* sodium hexafluoroiridate(IV) (P3̄1m, No. 162), neutral native Ir interstitial, 27-atom cell, from the pure elements: DFT-LDA (remark: doubtful: it includes the strain energy of another functional's geometry) defect formation energy 3.44 eV
* SrMn₂F₆ (P3̄1m, No. 162): GGA-PBEsol (remark: doubtful) hole mass (harmonic mean over directions) 5.489 m_e
* Ga8PAs7 (Pmm2), neutral Ga vacancy (site 5 of 5), 32-atom cell, from the pure elements: PET-OMAD-S (machine-learned potential) defect formation energy 3.49 eV
* YSc₃Al₄O₁₂ (Pm, No. 6): GGA-PBEsol mean electronic relative permittivity 4.383, long-wavelength refractive index (mean over directions) 2.094
* TaI₃Br (C2/m, No. 12): r2SCAN+rVV10 calculated band gap 0.54 eV
* Mn₃Sn (P6₃/mmc, No. 194), Y atom occupying a Sn lattice site, 1 in 6: HSEsol density of states within about 0.4 eV of the Fermi level 0.463 states/eV per atom, spin polarisation near the Fermi level -50.48 %, net spin moment of the cell 74.55 μB, largest spin moment on one atom 4.311 μB
* Pd₃In (Pm3̄m, No. 221), Mo atom occupying an In lattice site, 1 in 8: AM05 (remark: doubtful: it includes the strain energy of another functional's geometry) substitution energy 0.62 eV
* Pd6CuBi (P4/mmm), neutral Pd vacancy (next to 4 Cu and 8 Pd), 32-atom cell: r²SCAN density of states within about 0.4 eV of the Fermi level 0.818 states/eV per atom
* Nb₅Mo₄Cu (P4/mmm, No. 123), (110) surface plane, 9.1 Å film: HSE12s work function 4.54 eV
* Ba₂SiTe₄ (Ama2, No. 40): TASK mean electron mass 0.44 electron masses
* YPdAs (P4/nmm, No. 129), Sb atom occupying an As lattice site, 1 in 8: rev-vdW-DF2 (remark: doubtful: it includes the strain energy of another functional's geometry) substitution energy 0.65 eV
* Pd₃Ni₃GeSi₅ (P4mm, No. 99), neutral Ge vacancy, 48-atom cell, from the pure elements: optPBE-vdW (remark: doubtful: it includes the strain energy of another functional's geometry) defect formation energy 0.26 eV
* Ca2SnO4 (Pbam), Sr substituting for Ca, 1 in 8: Hartree-Fock calculated widest gap near the Fermi level 12.41 eV, calculated gap between filled and empty levels 12.41 eV [lab value: undoped Ca2SnO4 (Pbam): band gap = 5.05 eV]
* MgLaCuAsP (Cm): r²SCAN mean distance from P to its 4 nearest neighbours 2.532 Å, mean distance from As to its 4 nearest neighbours 2.595 Å
* CaNbB4 (P6/mmm), (11-20) surface, 9.3 Å film: HSE (remark: doubtful: it includes the strain energy of another functional's geometry) surface energy 2.63 J/m²
* Ag₂AlTe₃ (Cc, No. 9), (010) surface plane, 13.3 Å film: r2SCAN+SOC (remark: doubtful: it includes the strain energy of another functional's geometry) surface energy 0.36 J/m²